MgZn3O4 (Pm), at 8 GPa
functional: MACE-MPA-0 (machine-learned potential)
volume: 11.7 A^3/atom